Formula  System  Theory  Remark  Ordinary weak-field Hall coefficient at 295 K (negative if electron-like) [×10⁻¹⁰ m³/C]
bcc cesium  at the r2SCAN equilibrium geometry  LAK + Boltzmann transport with a constant mean free path  the same calculation in r2SCAN missed its lab check  -7.64